[r2SCAN-D4//ωB97X-D3(BJ)] the gas-phase dissociative electron attachment e⁻ + CrO2HEt → Cr(O)HEt + O⁻ (remark: not checked against measurements; the double hybrid and the other functionals disagree): thermodynamic threshold (T = 0 K) = 4.30 eV
[ωB97M-V//ωB97X-D3(BJ)] PH⁻ + CF3⁺ ion-pair channel of gas-phase PH(CF3) under electron impact (remark: not checked against measurements): thermodynamic threshold (T = 0 K) = 10.83 eV
[ωB97M-V//ωB97X-D3(BJ)] gas-phase ion-pair formation e⁻ + SnMe(OMe)2 → SnMe(OMe)⁻ + OCH3⁺ (rearranged) + e⁻ (remark: not checked against measurements): thermodynamic threshold (T = 0 K) = 8.28 eV
[r2SCAN-D4//ωB97X-D3(BJ)] gas-phase reaction e + BH(NH2)2 → NH2⁺ + BH(NH2) + 2e (remark: not checked against measurements): thermodynamic threshold (T = 0 K) = 16.29 eV
[PBE0-D3(BJ)//ωB97X-D3(BJ)] gas-phase DEA pathway of RuCl3(NH2) with RuCl3⁻ as the ionic fragment and NH2 as the neutral fragment (remark: not checked against measurements): thermodynamic threshold (T = 0 K) = -1.19 eV
[CCSD(T)//ωB97X-D3(BJ)] gas-phase reaction e + WO(NH2)2 → NH2⁺ + WO(NH2) + 2e (remark: not checked against measurements; some of this molecule's thresholds have a large triples correction): thermodynamic threshold (T = 0 K) = 15.75 eV
[r2SCAN-D4//ωB97X-D3(BJ)] the gas-phase ion-pair formation e⁻ + CCl2I2 → CClI2⁺ + Cl⁻ + e⁻ (remark: not checked against measurements): thermodynamic threshold (T = 0 K) = 6.66 eV
[r2SCAN-D4//ωB97X-D3(BJ)] dissociative attachment process e + SiHClBrI → I + SiHClBr⁻ in the gas phase (remark: not checked against measurements): thermodynamic threshold (T = 0 K) = 0.74 eV
[PBE0-D3(BJ)//ωB97X-D3(BJ)] electron-induced heterolysis of gas-phase Mo(PH3) into the Mo anion and the PH3 cation (remark: not checked against measurements; a species has a lower, rearranged form): thermodynamic threshold (T = 0 K) = 9.60 eV
[B2GP-PLYP-D3(BJ)//ωB97X-D3(BJ)] gas-phase dissociative ionization e⁻ + AlH2(OEt) → AlH2 + OEt⁺ (rearranged) + 2 e⁻ (remark: not checked against measurements): thermodynamic threshold (T = 0 K) = 11.25 eV
[ωB97M-V//ωB97X-D3(BJ)] gas-phase dissociative ionization e⁻ + ZrMe(OMe) → ZrMe⁺ + OCH3 + 2 e⁻ (remark: not checked against measurements; a ground state's spin is unsure): thermodynamic threshold (T = 0 K) = 11.08 eV
[r2SCAN-D4//ωB97X-D3(BJ)] ionizing collision of an electron with a free CH2FBr molecule producing CH2Br + F⁺ + 2e: thermodynamic threshold (T = 0 K) = 22.05 eV
[PBE0-D3(BJ)//ωB97X-D3(BJ)] gas-phase dissociative electron attachment e⁻ + Mg(NEtMe)(OH) → Mg(NEtMe)⁻ + OH (remark: not checked against measurements): thermodynamic threshold (T = 0 K) = 3.37 eV
[PBE0-D3(BJ)//ωB97X-D3(BJ)] electron-capture-induced dissociation of vapor-phase Al(AsH3) into AsH3 and Al⁻ (remark: not checked against measurements): thermodynamic threshold (T = 0 K) = -0.16 eV
[PBE0-D3(BJ)//ωB97X-D3(BJ)] electron-induced heterolytic cleavage MoCl2I → MoCl2⁺ + I⁻ in the gas phase (remark: not checked against measurements): thermodynamic threshold (T = 0 K) = 8.34 eV
[CCSD(T)//ωB97X-D3(BJ)] gas-phase dissociative ionization e⁻ + AsH2(NMe2) → AsH(NMe2) + H⁺ + 2 e⁻ (remark: not checked against measurements): thermodynamic threshold (T = 0 K) = 16.47 eV
[B2GP-PLYP-D3(BJ)//ωB97X-D3(BJ)] gas-phase ion-pair formation e⁻ + WOCl4(OMe2) → WOCl3(OMe2)⁺ + Cl⁻ + e⁻ (remark: not checked against measurements): thermodynamic threshold (T = 0 K) = 6.67 eV
[ωB97M-V//ωB97X-D3(BJ)] electron-induced heterolytic cleavage GeH3Br → GeH3⁺ + Br⁻ in the gas phase (remark: not checked against measurements): thermodynamic threshold (T = 0 K) = 8.09 eV
[B2GP-PLYP-D3(BJ)//ωB97X-D3(BJ)] gas-phase dissociative ionization e⁻ + AsH2Et → AsH2⁺ + C2H5 + 2 e⁻ (remark: not checked against measurements): thermodynamic threshold (T = 0 K) = 11.86 eV
[r2SCAN-D4//ωB97X-D3(BJ)] gas-phase dissociative ionization e⁻ + Ru(Me-amd) → Ru⁺ + Me-amd + 2 e⁻, Me-amd: N,N'-dimethylacetamidinato (remark: not checked against measurements; a ground state's spin is unsure; an atom's spin-orbit lowering may be too small): thermodynamic threshold (T = 0 K) = 10.22 eV
[B2GP-PLYP-D3(BJ)//ωB97X-D3(BJ)] gas-phase electron–NiOBr collision process yielding the NiBr⁺ fragment ion, a neutral O atom and 2 free electrons (remark: not checked against measurements; a ground state's spin is unsure): thermodynamic threshold (T = 0 K) = 12.06 eV
[r2SCAN-D4//ωB97X-D3(BJ)] gas-phase dissociative ionization e⁻ + SiMeCl → SiMe + Cl⁺ + 2 e⁻ (remark: not checked against measurements): thermodynamic threshold (T = 0 K) = 17.54 eV
[CCSD(T)//ωB97X-D3(BJ)] e + YCl3(C2H4) → C2H4 + YCl3+ + 2e (dissociative ionization, gas phase) (remark: not checked against measurements): thermodynamic threshold (T = 0 K) = 11.53 eV
[B2GP-PLYP-D3(BJ)//ωB97X-D3(BJ)] the gas-phase dissociative electron attachment e⁻ + Hf(OMe)4 → Hf(OMe)3 + OCH3⁻ (remark: not checked against measurements): thermodynamic threshold (T = 0 K) = 3.66 eV
[ωB97M-V//ωB97X-D3(BJ)] dissociation of an isolated SiH2I2 molecule into SiHI2 and H⁻ upon capture of a free electron (remark: not checked against measurements): thermodynamic threshold (T = 0 K) = 2.94 eV
[CCSD(T)//ωB97X-D3(BJ)] the gas-phase ion-pair formation e⁻ + GeMeCl3 → GeCl3⁻ + CH3⁺ + e⁻ (remark: not checked against measurements): thermodynamic threshold (T = 0 K) = 9.39 eV
[r2SCAN-D4//ωB97X-D3(BJ)] gas-phase electron–SiCl2(NH2)2 collision process yielding the SiCl(NH2)2⁺ fragment ion, a neutral Cl atom and 2 free electrons (remark: not checked against measurements): thermodynamic threshold (T = 0 K) = 11.11 eV
[ωB97M-V//ωB97X-D3(BJ)] the gas-phase dissociative ionization e⁻ + SiH2F → SiH2 + F⁺ + 2 e⁻ (remark: not checked against measurements): thermodynamic threshold (T = 0 K) = 22.68 eV
[PBE0-D3(BJ)//ωB97X-D3(BJ)] gas-phase dissociative ionization e⁻ + IrCp(C2Me2)(CO) → IrCp(CO)⁺ + MeC≡CMe + 2 e⁻, C2Me2: 2-butyne (remark: not checked against measurements): thermodynamic threshold (T = 0 K) = 9.56 eV
[ωB97M-V//ωB97X-D3(BJ)] gas-phase reaction of Ga(OAc) with a free electron to produce Ga and the OAc⁻ anion (remark: not checked against measurements): thermodynamic threshold (T = 0 K) = 1.52 eV
[r2SCAN-D4//ωB97X-D3(BJ)] the gas-phase dissociative ionization e⁻ + GeH2(NMe3) → GeH2 + NMe3⁺ + 2 e⁻ (remark: not checked against measurements): thermodynamic threshold (T = 0 K) = 8.75 eV
[B2GP-PLYP-D3(BJ)//ωB97X-D3(BJ)] reaction ZnCl2(C2H4)(g) + e⁻ → ZnCl(C2H4)⁻(g, weakly bound fragment complex) + Cl(g) (remark: not checked against measurements): thermodynamic threshold (T = 0 K) = 2.39 eV